{"formula": "ZrO2", "sg": "P42/nmc", "case": "(100) surface, 9.0 Å film", "xc": "LDA", "conduction band minimum below the vacuum level [eV]": 2.48, "measured": "ZrO2 (phase not stated): electron affinity = 2.4 eV"}
{"formula": "rhombohedral As3Ga2In3P2", "sg": "R3m", "xc": "r²SCAN", "V/N [Å³/atom]": 25.1}
{"formula": "monoclinic Al2BGa2P5", "sg": "Cm", "xc": "HSE06+D3(BJ)", "calculated max. energy gap near EF [eV]": 1.566, "calculated occupied-unoccupied gap [eV]": 1.566}
{"formula": "monoclinic HfMoO8TiV", "sg": "P2", "xc": "GGA-PBEsol", "density of states N(E) averaged over approximately EF ± 0.4 eV [states/eV per atom]": 0.442, "spin polarisation near the Fermi level [%]": 74.05, "maximum local spin moment [μ_B]": 1.379}
{"formula": "M'-type O4TaY", "case": "(010) slab, film 16.3 angstroms in thickness", "xc": "GGA-PBE", "remark": "doubtful: it includes the strain energy of another functional's geometry", "surface energy per unit area [J/m^2]": 0.59}
{"formula": "rhombohedral S2SnZn", "sg": "R3m", "case": "nanosheet, 4-layer-thick film", "xc": "rev-vdW-DF2", "calculated Eg [eV]": 0.29}
{"formula": "Janus SSeSn", "case": "nanosheet, 2-layer-thick film", "xc": "r²SCAN", "directionally averaged hole effective mass (harmonic mean) [m_0]": 0.441}
{"formula": "monoclinic CHf3N5Zr3", "sg": "P2/m", "case": "neutral vacant N site (site 3 of 3), 24-atom host supercell, chemical potentials taken from the elemental phases", "xc": "MACE-MPA-0 (machine-learned potential)", "formation energy [eV]": 3.27}